Computed values

crystal  system  functional  remark  net growth per cycle (GPC) of Mo at 400 °C [atoms/nm²]
thermal atomic layer deposition of Mo on Mo(110) using MoOF4, HI and H2, pulsed in that order  doses: 10 Pa for 2 s then 100 Pa for 10 s then 100 Pa for 10 s, with 5 s purges  a mean-field microkinetic model on optB88-vdW//rev-vdW-DF2 (worse than guessing on published processes)  this model missed its lab check; saturation is unsure, as dense layers rebuild the surface; etching; that may be false, as this functional puts deposition too far uphill  -0.75